Formula; Space group; Functional; Result
filled skutterudite NdFe4Sb12; -; r2SCAN meta-GGA; "largest spin moment within a sphere without 4f moments 1.24 μB; best other order less best altermagnet -17 meV per magnetic atom"
Sm3ReO7; Amm2; r2SCAN meta-GGA; "largest spin moment within a sphere without 4f moments 0.80 μB; mean spin splitting in the top 1 eV of filled states 0.008 eV; mean spin splitting in the bottom 1 eV of empty states 0.004 eV; best other order less best altermagnet -0.3 meV per magnetic atom"
BaNdFe2O5; P4/mmm; r2SCAN+U; largest spin moment within a sphere without 4f moments 3.70 μB
Tb6CoTe2; Pmc21; r2SCAN+rVV10; largest spin moment within a sphere without 4f moments 0.79 μB
ErFe6Ge6; P6/mmm, no. 191; r2SCAN meta-GGA; "largest spin moment within a sphere without 4f moments 2.55 μB; best other order less best altermagnet -286 meV per magnetic atom"
HoFe5P3; Pnma, no. 62; r2SCAN meta-GGA; "largest spin moment within a sphere without 4f moments 2.90 μB; mean spin splitting in the top 1 eV of filled states 0.023 eV; mean spin splitting in the bottom 1 eV of empty states 0.015 eV; largest spin polarisation of a current 7 %; best other order less best altermagnet 26 meV per magnetic atom"
TbFeC2; Amm2, no. 38; r2SCAN meta-GGA; largest spin moment within a sphere without 4f moments 1.81 μB
NdMn4Al8; I4/mmm, no. 139; r2SCAN meta-GGA; "largest spin moment within a sphere without 4f moments 2.86 μB; best other order less best altermagnet -58 meV per magnetic atom"
K2Sm2IrO7; R-3c, no. 167; r2SCAN meta-GGA; "largest spin moment within a sphere without 4f moments 1.16 μB; best other order less best altermagnet -14 meV per magnetic atom"
CsTmCoS3; Cmcm, no. 63; r2SCAN+rVV10; largest spin moment within a sphere without 4f moments 2.24 μB
Dy2CoSi2; C2/m; r2SCAN meta-GGA; largest spin moment within a sphere without 4f moments 1.07 μB
NdCu3Fe4O12; Im-3; r2SCAN+U; "largest spin moment within a sphere without 4f moments 3.91 μB; best other order less best altermagnet -55 meV per magnetic atom"